r2SCAN+rVV10 run on EtI adsorbed on α-cristobalite SiO2(101) with 2.4 OSiMe3 and 2.4 OH per nm², coverage 0.61 per nm², intact (remark: one of several forms of this termination) finished: slab deformation energy = 0.01 eV, distortion energy of the adsorbate, E_dist,ads = 0.00 eV, interaction energy between the deformed adsorbate and the deformed surface = -0.45 eV, nonlocal correlation contribution to the adsorption energy (dispersion) = -0.30 eV